Crystal; Symmetry; Theory; Result
Cd8S2Te5Se; P1; DFT (PBEsol); volume 31 Å³/atom
Ni₂AgSb; No. 225; BEEF-vdW; lowest ω_opt(Γ) (< 0 if imaginary) 123.8 cm⁻¹